{"formula": "Y₂O₃", "sg": "R3̄c", "case": "(0001) surface, slab thickness = 10.1 Å", "xc": "PBE", "ionization energy [eV]": 3.49}
{"formula": "Bi₂BrICl₄", "case": "2D form", "xc": "HSE06@PBE", "remark": "doubtful", "ionization energy [eV]": 7.81}
{"formula": "SiGeO₄", "sg": "Cmmm", "case": "(100) surface, slab thickness = 12.3 Å", "xc": "HSE06@PBE", "ionization energy [eV]": 9.45}
{"formula": "LiGaS₂", "sg": "P3̄m1", "case": "(101̄0) surface, slab thickness = 15.3 Å", "xc": "PBEsol", "ionization energy [eV]": 6.30}
{"formula": "In2S2Se", "sg": "C2", "case": "(100) surface, 9.9 Å film", "xc": "rVV10", "ionization energy [eV]": 6.02}
{"formula": "InGaNAs", "sg": "P3m1", "case": "(112̄0) surface, slab thickness = 3.7 Å", "xc": "PBEsol", "ionization energy [eV]": 5.36}
{"formula": "CdMnCl₄", "sg": "C2/m", "case": "2D form, thickness of 2 layers", "xc": "HSE06", "ionization energy [eV]": 7.88}
{"formula": "GaAl₂PAs₂", "sg": "I4̄m2", "case": "(100) surface, slab thickness = 8.0 Å", "xc": "HSE06@PBE", "ionization energy [eV]": 5.71}